Compound, Symmetry, Method, Remark, Excess enthalpy over a mechanical mixture of Amm2 CsPbBr3 and Amm2 KPbBr3 [meV atom⁻¹]
orthorhombic CsKPb2Br6, "Amm2, no. 38", PET-MAD-S 1.6 (machine-learned potential), doubtful: the cell and its end members may not have kept one structure, 4.048